Simulation summary

Crystal; Space group; measured; Method; Result
cubic Sc4FeGa12; #229; -; r2SCAN meta-GGA; "saturation magnetisation μ_0M_s 0.068 T; spin polarization ratio at the Fermi level -38 %"
Rb2CrBrCl3; Aea2; Rb2CrBrCl3 (phase not stated): saturation magnetisation 0.225 T; r2SCAN+U+rVV10; saturation magnetisation μ_0M_s 0.23 T
orthorhombic Cr2CoNi6; #69; -; r2SCAN meta-GGA; "saturation magnetisation μ_0M_s 0.51 T; spin polarization ratio at the Fermi level -25 %"
trigonal NaMnTeO6; #163; -; r2SCAN meta-GGA; saturation magnetisation μ_0M_s 0.21 T